## Li5Cr2H12 (space group C2/m)
r2SCAN meta-GGA results
density: 1.57 g/cm^3
energy relative to competing phases: 30 meV atom⁻¹
cohesive energy of the solid: 2.52 eV/atom

## SrAu2Sn2 (space group P4/nmm, No. 129)
r2SCAN meta-GGA results
density: 9.48 g/cm^3
energy relative to competing phases: -39 meV atom⁻¹
cohesive energy of the solid: 3.62 eV/atom
total DOS at the Fermi energy: 0.36 per eV per atom

## AgAs2O6 (space group C2/m, No. 12)
r2SCAN meta-GGA results
ΔHf: -1.04 eV/atom

## CsKO2 (space group Imm2, No. 44)
HSE06 hybrid DFT results
theoretical energy band gap: 3.32 eV

## Mn2RuGe (space group P4/mmm, No. 123)
r2SCAN meta-GGA results
energy change from FM to the most stable non-FM ordering: -93 meV per magnetic atom

## stannite CuZn2GaSe4 (space group I-42m)
r²SCANh results
theoretical smallest direct gap: 1.74 eV
density: 5.42 g/cm^3

## EuPdAs (space group P6_3/mmc, No. 194)
r2SCAN meta-GGA results
G-modulus: 34 GPa
E-modulus: 90 GPa

## Ra2ScNbO6 (space group R-3m)
r2SCAN meta-GGA results
ΔHf: -3.27 eV/atom

## cesium platinide (space group P4_2/mnm, No. 136)
DFT (PBE) results
net magnetization: 0.00 μB per atom

## Tl2SeCl2F4 (space group I4/mmm, No. 139)
r²SCAN+rVV10 results
ΔHf: -1.50 eV/atom

## MnAlOF5 (space group Pc, No. 7)
r²SCAN+U results
density: 3.80 g/cm^3

## CPNF2 (space group Pmn2_1, No. 31)
r²SCAN+D4 results
net magnetization: 0.00 μB per atom